| Crystal | System | Functional | Remark | Result |
|---|---|---|---|---|
| Ruddlesden-Popper Ca4Hf3O10 | (001) film at +2% biaxial strain, space group P21/c | r²SCAN+rVV10 | not checked against measurements; the Ruddlesden-Popper cell can't hold tilts that may lower it | strain-induced energy change ΔE from the zero-stress state 207.1 meV per formula unit; average in-plane stress σ_avg (> 0 for tension) 6.0 GPa |
| diffusion of the Si self-interstitial along the coincidence interface of B20 CoSi(001) with bcc Ta(110) | matched at 6:15 surface cells, rotated by 1°, Ta strained by 2.7% and -3.2% | DFT-PBEsol | the same calculation in r2SCAN missed its lab check; an idealized interface; not relaxed in its magnetic state; the defect's lowest form includes an antisite, and might come apart; the interface was relaxed in a higher electronic state | lowest-direction migration energy relative to bulk 0.94 eV; migration barrier in the easiest direction minus the bulk's, plus the segregation energy -3.70 eV |